Simulation summary

| Crystal | Space group | System | Theory | Remark | Result | measured |
|---|---|---|---|---|---|---|
| Ga3AsSb2 | P3m1, No. 156 | tin incorporated on the gallium sublattice (Sn_Ga) (next to 4 Sb), 1 in 12 | PBE | - | lattice constant a 4.334 Å; lattice constant c 10.62 Å; mean distance from the doped site to its 4 nearest neighbours 2.840 Å; change in volume per atom 3.002 % | - |
| SiO2 | - | (110)-cut slab, about 12 Å thick, with S for the outermost O | PBE0@PBE | - | calculated band gap 5.20 eV | - |
| W4TaY | F-43m, No. 216 | niobium incorporated on the tantalum sublattice (Nb_Ta), 1 in 4 | revTPSS | - | density of states within about 0.4 eV of the Fermi level 0.474 states/eV per atom | - |
| ZnSiAsBi | R3m, No. 160 | (11-20) slab, 4.2 Å film | PBEsol | - | electron affinity 4.22 eV | - |
| CaTe | - | (110)-cut slab, about 9 Å thick, with Mg for the outermost Ca | PBE | - | calculated smallest direct gap 0.925 eV | - |
| Al2Ni3Pt3 | Pmmm, No. 47 | under +2.4% of biaxial strain in the (001) plane | PBE | - | lattice constant a 3.729 Å; lattice constant b 3.930 Å; lattice constant c 7.377 Å | - |
| w-BN | P63mc | (10-10) surface, 8.8 Å film | PBEsol | - | ionization energy 6.40 eV | - |
| γ-SnF2 | P41212, No. 92 | antimony incorporated on the tin sublattice (Sb_Sn), 1 in 8 | LDA | - | net spin moment of the cell 1 μB; largest spin moment on one atom 0.820 μB | - |
| rock-salt ScS | Fm-3m | (110) surface, 5.5 Å film | r²SCAN+rVV10 | - | density of states within about 0.2 eV of the Fermi level 0.597 states/eV per atom | - |
| Sn2Si3C5 | P3m1 | - | AM05 | doubtful: it includes the strain energy of another functional's geometry | energy of formation 0.34 eV/atom | - |
| Sr2Ni2SiGe | Pmm2 | - | r2SCAN | - | density of states within about 0.4 eV of the Fermi level 0.776 states/eV per atom | - |
| rock-salt InN | - | - | PW91 | - | density of states within about 0.4 eV of the Fermi level 0.024 states/eV per atom | - |
| AlTi2N | P63/mmc, No. 194 | neutral nitrogen-site vacancy (V_N), 32-atom cell, from the pure elements | PBEsol | - | defect formation energy 4.96 eV | - |
| CuPt-type GaInP2 | - | (11-20) slab, 8.0 Å film | HSE06@PBE | - | ionization energy 5.70 eV | - |
| CdMgTe2 | R3m, No. 160 | neutral antisite tellurium on the magnesium sublattice (Te_Mg), 28-atom cell, from the pure elements | LDA | doubtful: it includes the strain energy of another functional's geometry | defect formation energy 2.97 eV | - |
| Al2GaInO6 | R3, No. 146 | neutral antisite gallium on the aluminum sublattice (Ga_Al) (site 2 of 2), 40-atom cell | PBE | - | calculated widest gap near the Fermi level 3.065 eV; calculated gap between filled and empty levels 3.065 eV | - |
| Cd2LaCa | Fm-3m, No. 225 | (110) slab, 5.4 Å film | r2SCAN | - | work function 3.26 eV | - |
| SnMg2S3 | Immm, No. 71 | - | HSE06 | - | calculated band gap 1.42 eV | - |
| SnHfO4 | Cmmm, No. 65 | (100) slab, 13.4 Å film | SevenNet-l3i5 (machine-learned potential) | - | surface energy 0.86 J/m2 | - |
| BiSnCuAu | P3m1, No. 156 | - | PBE | - | lattice constant a 4.445 Å; lattice constant c 5.372 Å; density 10.62 g/cm³; mean distance to the nearest neighbour 2.738 Å; shortest distance between two atoms 2.627 Å | - |
| InSbSe3 | - | neutral antisite antimony on the selenium sublattice (Sb_Se) (next to 3 In and 3 Sb) in a sheet, 35-atom cell | r2SCAN | doubtful | work function 5.86 eV | - |
| 2H-GaSb | - | (10-10) slab, 15.2 Å film | revPBE | - | electron affinity 3.66 eV | GaSb (cubic, F-43m): electron affinity = 4.06 eV (300 K) |
| SiGe5N8 | Pm, No. 6 | neutral germanium-site vacancy (V_Ge) (site 1 of 5), 28-atom cell | LDA | - | net spin moment of the cell 4 μB; largest spin moment on one atom 1.032 μB | - |
| AlGaInSb3 | Imm2, No. 44 | (100) slab, 11.1 Å film | r2SCAN | - | electron affinity 4.08 eV | - |